AlCuPt2 [Pmmm], biaxial ε_∥ = +1% on (100) ≡ {110}_tet by GGA-PBE => unit cell dimension a 3.567 Å, cell length b 3.949 Å, length of lattice vector c 4.038 Å
BiIn7 [P-6m2], neutral vacant indium site (site 2 of 3), 24 atoms/cell by r²SCAN => electronic density of states near the Fermi level (within about 0.4 eV) 0.498 states/eV per atom
Lu2ScAlO6 [R3] by HSE => calculated bandgap energy 6.34 eV
LaRbF4(11-20) surface [R-3m], 6.2 Å slab by LDA => surface energy γ 0.54 J m⁻²
Mg2VBr6 [P-31m], Se substituting for Br, 16.7% Se by HSE => calculated energy separation between the highest filled and lowest empty states 1.653 eV, total magnetization of the cell 2 Bohr magnetons, largest atomic spin magnetic moment 2.393 Bohr magnetons
ε-nickel nitride by BLYP => electronic density of states near the Fermi level (within about 0.4 eV) 0.656 states/eV per atom
phenacite-type germanium nitride, neutral vacant nitrogen site (site 2 of 2), supercell size: 28 atoms, chemical potential limit: N-rich by GGA-PBE => defect formation enthalpy ΔH_f 2.55 eV
In2SeS(100) surface [Pmn21], 6.0 Å slab by HSE06@PBE => calculated minimum direct band gap 1.480 eV
LiOH, neutral H vacancy in a sheet, 24-atom cell by WC (remark: doubtful) => ionization potential (IP) 5.35 eV
LiO4I [I41/a], isolated sheet, number of layers: 4 by r2SCAN+D4 => m_e* 0.75 m₀
Nb3TaC4(11-20) surface [R-3m], 7.9 Å slab by vdW-DF-cx => workfunction 3.79 eV
CuNaAs(11-20) surface [P63/mmc], 8.1 Å slab by GGA-PBE => average nearest-neighbor distance 2.536 Å, film thickness t from the outermost nuclear positions 6.433 Å, separation of the closest pair of atoms 2.268 Å